Simulation summary

Q: What does r2SCAN give for an isolated sheet of tetragonal Pd5 Se2 Sn1 (space group I4/mmm) (2 ML)?
A: The density of states within about 0.2 eV of the Fermi level is 0.448 states/eV per atom.

Q: What does PBEsol give for the (11-20) surface of Ba2Pd6GaAs (space group R-3m) (9.9 Å film)?
A: The density of states within about 0.2 eV of the Fermi level is 0.585 states/eV per atom.

Q: What does v2-sregTM give for a (001)-oriented surface of tetragonal Al5 V4 (space group I4/mmm) (t<sub>film</sub> = 3.5 Å)?
A: The density of states within about 0.2 eV of the Fermi level is 1.121 states/eV per atom.

Task: estimate the vdW-DF-cx result for the (010) surface of Bi3SbTe2 (space group C2/c) (20.9 Å film).
Answer: density of states within about 0.2 eV of the Fermi level 0.527 states/eV per atom

Q: What does r2SCAN give for the (010) surface of Ta11W (space group Cmmm) (13.9 Å film)?
A: The density of states within about 0.2 eV of the Fermi level is 1.216 states/eV per atom.

Task: estimate the r2SCAN+D3(BJ) result for a (110)-oriented surface of tetragonal Pt1 Ta1 (space group P4/nmm) (t<sub>film</sub> = 11.8 Å).
Answer: density of states within about 0.2 eV of the Fermi level 0.585 states/eV per atom

Q: What does r2SCAN give for BaPd2InAl (space group P4/nmm) (remark: doubtful)?
A: The density of states within about 0.2 eV of the Fermi level is 0.578 states/eV per atom.

Task: estimate the r2SCAN result for a (110)-oriented surface of tetragonal Mo1 Nb2 Ni1 (space group P4/mmm) (t<sub>film</sub> = 9.1 Å) (remark: doubtful).
Answer: density of states within about 0.2 eV of the Fermi level 0.850 states/eV per atom

Q: What does r2SCAN give for a film, in (010) orientation, of Sc6 Sn1 Zn5 (~7 Å slab cut parallel to {110} of the cubic parent structure, with Lu occupying the outermost Sc sites)?
A: The density of states within about 0.2 eV of the Fermi level is 0.694 states/eV per atom.

Task: estimate the r2SCAN result for a film, in (010) orientation, of Ag1 Pd8 Zn2 (about 10 Å thick, orientation given in the ordered crystal's axes, with nickel in place of the outermost palladium).
Answer: density of states within about 0.2 eV of the Fermi level 0.625 states/eV per atom, spin polarisation near the Fermi level -30.43 % and largest spin moment on one atom 1.016 μB

Q: What does HSE06 give for monoclinic Co7 Nb2 (space group C2/m)?
A: The density of states within about 0.2 eV of the Fermi level is 0.396 states/eV per atom, the spin polarisation near the Fermi level is 3.19 % and the largest spin moment on one atom is 1.951 μB.

Task: estimate the HSE06 result for a (110)-oriented surface of tetragonal Ge1 Ta1 Ti2 (space group P4/mmm) (t<sub>film</sub> = 11.7 Å).
Answer: density of states within about 0.2 eV of the Fermi level 0.558 states/eV per atom

Task: estimate the OFR2 result for Sc2As (space group P4/nmm).
Answer: density of states within about 0.2 eV of the Fermi level 0.781 states/eV per atom

Q: What does r2SCAN give for the (001) surface of WPt8 (space group I4/mmm) (3.9 Å film)?
A: The density of states within about 0.2 eV of the Fermi level is 0.829 states/eV per atom.

Q: What does HSE06 give for the (100) surface of TaV2Co5 (space group I4/mmm) (7.2 Å film)?
A: The density of states within about 0.2 eV of the Fermi level is 0.644 states/eV per atom.

Task: estimate the TASK result for the (110) surface of TiTa2 (space group I4/mmm) (9.3 Å film).
Answer: density of states within about 0.2 eV of the Fermi level 1.303 states/eV per atom

Q: What does LDA give for a film, in (010) orientation, of Co2 Ge3 (~10 Å thick)?
A: The density of states within about 0.2 eV of the Fermi level is 0.461 states/eV per atom.

Q: What does r2SCAN give for a (010)-oriented surface of orthorhombic Co4 Ir1 Ru1 (space group Amm2) (t<sub>film</sub> = 7.8 Å)?
A: The density of states within about 0.2 eV of the Fermi level is 0.945 states/eV per atom, the spin polarisation near the Fermi level is -25.12 % and the largest spin moment on one atom is 2.071 μB.

Q: What does HSEsol give for a film, in (001) orientation, of Cu2 Pt1 (approximately 11 Å thick, with Fe on the outermost Cu sites)?
A: The density of states within about 0.2 eV of the Fermi level is 0.305 states/eV per atom, the spin polarisation near the Fermi level is -23.59 % and the largest spin moment on one atom is 3.720 μB.

Q: What does MS-PBEl give for an isolated sheet of rhombohedral TiF (titanium monofluoride) (space group R-3m) (2 ML)?
A: The density of states within about 0.2 eV of the Fermi level is 0.325 states/eV per atom.

Q: What does PBEsol give for the (11-20) surface of Au3Ag3In2 (space group P3m1) (4.4 Å film) (remark: doubtful)?
A: The density of states within about 0.2 eV of the Fermi level is 0.421 states/eV per atom.

Task: estimate the vdW-DF2 result for a (110)-oriented surface of tetragonal Hf2 Nb2 Zn1 (space group I4/mmm) (t<sub>film</sub> = 4.7 Å).
Answer: density of states within about 0.2 eV of the Fermi level 1.121 states/eV per atom

Task: estimate the PBEsol result for a (110)-oriented surface of tetragonal Ga5 La4 Y1 (space group P4/mmm) (t<sub>film</sub> = 10.3 Å).
Answer: density of states within about 0.2 eV of the Fermi level 0.696 states/eV per atom

Task: estimate the HSE06 result for a (010) film of La5RuSn2 (about 12 Å thick (on the ordered crystal's own axes)).
Answer: density of states within about 0.2 eV of the Fermi level 0.768 states/eV per atom

Q: What does r2SCAN+SOC give for monoclinic Nb2 Ta3 W5 (space group P2/m) (remark: doubtful)?
A: The density of states within about 0.2 eV of the Fermi level is 0.659 states/eV per atom.

Task: estimate the r2SCAN result for a (11-20)-oriented surface of hexagonal Cr1 Ir1 (space group P-6m2) (t<sub>film</sub> = 4.0 Å) (remark: doubtful: the cells may be in different spin or electronic states, so their differences needn't come from the stated change).
Answer: density of states within about 0.2 eV of the Fermi level 0.920 states/eV per atom

Task: estimate the vdW-DF2 result for a (100)-oriented surface of tetragonal As2 Pd7 Zr1 (space group I4/mmm) (t<sub>film</sub> = 4.0 Å) (remark: doubtful).
Answer: density of states within about 0.2 eV of the Fermi level 0.558 states/eV per atom

Q: What does PBEsol give for a (11-20)-oriented surface of rhombohedral C3 Si4 Sn1 (space group R3m) (t<sub>film</sub> = 5.0 Å)?
A: The density of states within about 0.2 eV of the Fermi level is 0.225 states/eV per atom.

Q: What does r2SCAN+SOC give for hexagonal In1 La1 Pd1 Pt1 (space group P6<sub>3</sub>mc)?
A: The density of states within about 0.2 eV of the Fermi level is 0.501 states/eV per atom.

Task: estimate the PBEsol result for a (010)-oriented surface of orthorhombic Mg2 Rh3 Si1 (space group Cmmm) (t<sub>film</sub> = 6.3 Å).
Answer: density of states within about 0.2 eV of the Fermi level 0.464 states/eV per atom

Task: estimate the vdW-DF2 result for a (100)-oriented surface of tetragonal Ag2 Ga1 Si1 Sr1 (space group I4mm) (t<sub>film</sub> = 8.9 Å).
Answer: density of states within about 0.2 eV of the Fermi level 0.359 states/eV per atom

Task: estimate the HSE06 result for a (110)-oriented surface of orthorhombic Co4 Ni1 Pt1 (space group Pmm2) (t<sub>film</sub> = 6.2 Å).
Answer: density of states within about 0.2 eV of the Fermi level 0.284 states/eV per atom, spin polarisation near the Fermi level -14.46 % and largest spin moment on one atom 2.250 μB